Task: estimate the DD-PBE0 on HSE06 geometries result for Hᵢ-Vac_{Si} in α-quartz silicon(IV) oxide (#154) (charge 0, spin 1/2, about C1 symmetry, nucleus: Si with 4 O at 1.60 to 1.61 Å, 4.09 Å from the atom with the most spin).
Answer: Voronoi atomic spin population ρ 0.000 electrons

Task: estimate the transition-state theory on r2SCAN+rVV10 result for tetrakis(dimethylamido)hafnium adsorbed on a full inhibitor layer of trimethoxy(propyl)silane (bound by Si(nPr)(OMe)3 + H* → SiC5H13O2* + CH4O; 2.3 per nm²) on hydroxylated (-111) surface of monoclinic ZrO₂, with 4.5 bridging OH groups per nm² (1.33 nm² periodic slab, gas held at 10 Pa) (remark: not checked against measurements; with estimated vibrations).
Answer: log10 of the equilibrium site occupancy (fraction of sites) by the intact molecule at 250 °C, neglecting reactions -9.6

Task: estimate the rev-vdW-DF2//r2SCAN+rVV10 result for the reaction MoOF4 → MoOF3* + F* at a full inhibitor layer of bis(dimethylamino)dimethylsilane (bound by SiMe2(NMe2)2 → SiC4H12N* + C2H6N*; 1.1 per nm²) on TiN(100) (clean surface) (supercell area of 1.78 nm²) (remark: not checked against measurements; its electronic state is in doubt).
Answer: ETS relative to the separated reactants -2.93 eV, activation energy from the adsorbed state 1.24 eV, TS energy on the inhibited surface relative to that on the uninhibited surface, each at its best site 0.31 eV and reaction energy with the products still adsorbed, referenced to the separated reactants -3.88 eV

Task: estimate the r2SCAN meta-GGA result for a Zn atom (bonded to 4 O; 3.78 Å from the defect) at interstitial H (charge +1; as a hydroxyl; nearest metals In at 2.6 Å, In at 2.6 Å, Zn at 2.7 Å, Zn at 2.8 Å and Zn at 3.0 Å) in amorphous indium-zinc oxide (2:1 In:Zn) (remark: such values missed their lab check; a learned potential made the glass; includes a lasting rearrangement of the glass; the sign means little, as η is near 1).
Answer: ⁶⁷Zn quadrupolar coupling constant C_Q -15.0 MHz and asymmetry ηQ of the quadrupole coupling tensor 0.90

Q: What does harmonic transition-state theory on RPBE//rev-vdW-DF2 give for RhCl(CO)₂* → Rh(CO)₂* + Cl* on Rh(111) precovered with 3.0 Cl/nm² (A = 1.01 nm²) (remark: may be too fast, as any rise to the separated fragments isn't counted)?
A: The decadic logarithm of the forward rate coefficient in s⁻¹ at 200 °C is 8.2, the decadic logarithm of the forward rate coefficient in s⁻¹ at 300 °C is 8.9, the decadic logarithm of the forward rate coefficient in s⁻¹ at 400 °C is 9.5 and the decadic logarithm of the reactive sticking coefficient at 300 °C in the absence of blocking by the layer is 0.0.

Task: estimate the optB88-vdW//rev-vdW-DF2 result for RuH₂(PF₃)₃ on the (0001) surface of ruthenium (remark: the same calculation in rev-vdW-DF2 missed its lab check; some starts fell apart, so it may be short-lived).
Answer: E_form using solid Ru and HF, PH₃ and H₂ gases as references -8.81 eV

Q: What does HSE06 hybrid DFT give for HfO₂:Si in the polar orthorhombic phase at 6.25% cation substitution, the dopants filling adjacent (010) cation planes in turn (supercell of Hf₃₀Si₂O₆₄, σij = 0 for all components) (remark: not checked against measurements; the polar phase is strongly distorted; uncertain, as one strain is very soft)?
A: The bulk modulus (Voigt–Reuss–Hill average) is 178 GPa and the arithmetic mean of the Voigt and Reuss shear moduli is 64 GPa.

Q: What does r2SCAN meta-GGA give for S substituting for Sc at the coincidence interface of Al3Sc(111) with Si-terminated 3C-SiC(111) (one solute atom per 1.16 nm², matched at 4:13 surface cells, rotated by 13.9°, SiC strained by 4.1% and 4.1%) (remark: this method missed its lab check; an idealized interface, with no sites tried inside the SiC; the conductor would break within itself first; includes a transfer of charge that parted faces wouldn't have)?
A: The change in ideal work of separation per segregant atom, Rice-Wang thermodynamic model, segregant on the SiC fracture surface (negative if embrittling) is 0.09 eV and the change in Griffith work of interfacial separation due to the solute, per unit area, solute on the SiC free surface after cleavage is 0.01 J m-2.

Task: estimate the harmonic transition-state theory on rev-vdW-DF2 result for the reaction CH2NH* → CH2N* + H* on Si-terminated tetragonal WSi2(112) (remark: this method missed its lab check on barriers).
Answer: decadic logarithm of the forward rate coefficient in s⁻¹ at 200 °C 1.6, decadic logarithm of the forward rate coefficient in s⁻¹ at 300 °C 3.5, decadic logarithm of the forward rate coefficient in s⁻¹ at 400 °C 4.9, log₁₀(k_−1/s⁻¹), reverse step, per site with θ = 1 for each reacting adsorbate, T = 300 °C 0.4 and log10 of the reaction probability per incident gas molecule at 300 °C 0.0

Q: What does r2SCAN meta-GGA give for the Σ99(557)[1-10] symmetric tilt CSL boundary in face-centred cubic Al?
A: The r_max of interstitial sites (site centre to nearest nucleus) is 2.28 Å.

Q: What does r2SCAN ΔSCF on r2SCAN+rVV10 geometries give for an As atom (bonded to 3 H, and to Co of the surface) of intact adsorbed AsH3 on bare CoSi2(111), ending in a Si-Co-Si trilayer (coverage 0.91 per nm²) (remark: its lab check passed, but had no case like this; its calibration, in a metal, may not carry over)?
A: The As 3d5/2 BE (vs. EF, one-point calibration to experiment) is 42.53 eV.

Q: What does ωB97M-V/SMD//B3LYP-D4 give for the transition state in the aqueous cleavage of the Ti-O bond of Ti(OH)2F-OTi(OH)3 (a cluster model of TiO2) by water (3 further explicit waters, in pure water, hydrolysis; at this point: Ti-O breaks)?
A: The WBI(Ti–O_leaving) is 0.08, the intrinsic atomic orbital (IAO) charge on the Ti center is 1.57 e and the q_IAO(leaving O) is -0.80 e.

Q: What does rev-vdW-DF2//r2SCAN+rVV10 give for the reaction Hf(NMe2)4 → Hf(NMe2)3* + NMe2* (dissociative adsorption) on bare GaAs(110) (1.35 nm² cell) (remark: r2SCAN+rVV10 missed its lab check on barriers; the saddle may be that of another motion)?
A: The activation barrier relative to the adsorbed state is 0.71 eV, the ETS relative to separated reactants is -0.75 eV, the ΔE‡_rev is 0.10 eV and the overall activation energy, largest rise from any state to a later one is 0.71 eV.

Q: What does r2SCAN+rVV10//rev-vdW-DF2 give for Al(EtCp)(CH3)2 adsorbed on Al/Co-terminated CoAl(110) (remark: the same calculation in rev-vdW-DF2 missed its lab check on binding energies; some starts fell apart, so it may be short-lived; the slab's lower magnetic state isn't used)?
A: The free energy of adsorption with harmonic vibrational contributions at 200 °C and 10 Pa is -1.53 eV, the free energy of adsorption with harmonic vibrational contributions at 300 °C and 10 Pa is -1.18 eV and the free energy of adsorption with harmonic vibrational contributions at 400 °C and 10 Pa is -0.84 eV.

Q: What does PBE0-D3(BJ) give for the gas-phase reaction AuMe(py) → AuMe + pyridine (py: pyridine) (remark: this method missed its lab check)?
A: The bond dissociation enthalpy (BDE) at 298 K is 131.8 kJ mol⁻¹ and the ΔS of reaction at T = 298 K and p = 1 bar is 145 J/(mol K).

Task: estimate the r2SCAN+rVV10 result for polar orthorhombic (Pca21) HfO2 with La on 6.25% of the cation sites and Ta on 6.25% of the cation sites ((001) film at +2% biaxial strain, one quasi-random Hf28La2Ta2O64 cell, single domain, axis 1 the long one and 3 along the polarization as counted from fluorite).
Answer: frozen-ion piezoelectric constant e33 0.57 C/m², internal-relaxation part of the piezoelectric stress coefficient e33 -2.92 C/m² and frozen-ion elastic constant C33 426 GPa